* triclinic SeS7 (P1): HSE03 theoretical bandgap 2.36 eV
* SrMoF6 (R-3), In substituting for Mo, 1 in 4: DFT-r2SCAN length of lattice vector a 6.192 Å, lattice constant c 15.25 Å, average nearest-neighbor distance at the 6-coordinate dopant site 2.081 Å, change in average atomic volume 1.366 %
* rhombohedral Y8C3NSe4 (R-3m), P_{Se} (site 1 of 2), 1 in 8: DFT-r2SCAN length of lattice vector a 7.505 Å, lattice constant c 19.48 Å, average nearest-neighbor distance at the 6-coordinate dopant site 2.813 Å, change in average atomic volume -0.122 %
* InGa3N2As2 (P3m1), (11-20) surface, 3.6 Å film: DFT-PBEsol ionisation energy 5.37 eV
* BiAuTe, (001)-cut slab, about 10 Å thick (on the ordered crystal's own axes), with In for the outermost Bi: DFT (LDA) work function Φ 4.71 eV
* tetragonal Ag3PdHf2 (P4mm): AM05 density of states N(E) averaged over approximately EF ± 0.4 eV 0.415 states/eV per atom
* Sc4CoSb (C2/c), (110) surface, 12.8 Å film: r²SCAN+rVV10 γ_surf 1.06 J/m2
* monoclinic Zr2HfS3Se3 (Cm): r²SCAN+D3(BJ) V/N 23.9 Å³/atom
* hexagonal Ir3Cr (P6_3/mmc), (0001) surface, 4.3 Å film: PBEsol+SOC density of states N(E) averaged over approximately EF ± 0.2 eV 1.408 states/eV per atom, maximum spin magnetic moment on a single atom 2.311 μB, maximum absolute site-resolved orbital moment m_orb 0.105 μB
* orthorhombic V5Ti (Cmmm), (100) surface, 8.6 Å film: DFT-r2SCAN ⟨dNN⟩ 2.502 Å, geometric slab thickness excluding atomic radii 6.665 Å, minimum nearest-neighbour distance 2.455 Å
* BiSBr (P21/m), sheet, 2 layers: rVV10 hole effective mass mh* harmonically averaged over directions 1.529 mₑ
* hexagonal Sn2Al3CoSc3 (P-62m): MACE-MPA-0 (machine-learned potential) ΔHf -0.57 eV per atom
* orthorhombic InMgPd6 (Cmmm): DFT-HSE06 theoretical bandgap 0.00 eV
* tetragonal In2CuPd9 (P4/mmm), neutral In_{Pd} (site 1 of 4), 24-atom cell: DFT-PBEsol density of states N(E) averaged over approximately EF ± 0.4 eV 0.753 states/eV per atom
* tetragonal Sn6Ru4Ce (I-42m), (001) surface, 14.6 Å film: N12 work function Φ 4.33 eV
* hexagonal Al3PtMg3Ge2 (P-62m), Sb_{Ge}, 1 in 6: DFT-HSE06 energy of substitution -0.03 eV
* tetragonal W8V (I4/mmm), (110) surface, 13.3 Å film: r²SCAN+rVV10 work function Φ 4.93 eV
* α-As2Te3 (C2/m), V substituting for Te (site 3 of 3), 1 in 18: r²SCAN+D3(BJ) average nearest-neighbor distance at the 3-coordinate dopant site 2.658 Å, change in average atomic volume -2.855 %
* hexagonal Mo2TaC (P6_3/mmc), (11-20) surface, 6.0 Å film: DFT-r2SCAN γ_surf 2.87 J/m2
* SrCaSi4 (I-4m2), (100) surface, 10.8 Å film: r²SCAN+SOC (remark: doubtful: it includes the strain energy of another functional's geometry) γ_surf 0.85 J/m2
* Yb4H4BrCl3 (I4mm): TPSS (remark: doubtful: it includes the strain energy of another functional's geometry) ΔHf -1.64 eV per atom
* tetragonal Al3MgBa2Ge4 (P-4m2), neutral V_{Ge} (site 3 of 3), 30-atom cell, from the pure elements: DFT-HSE06 (remark: doubtful: it includes the strain energy of another functional's geometry) formation energy 2.20 eV
* ZrNiAuAl (P-6m2), neutral Au vacancy, 32-atom cell, from the pure elements: WC (remark: doubtful: it includes the strain energy of another functional's geometry) formation energy 2.33 eV
* cubic AlAuTi (F-43m): DFT-HSE06 effective mass of electrons 0.59 mₑ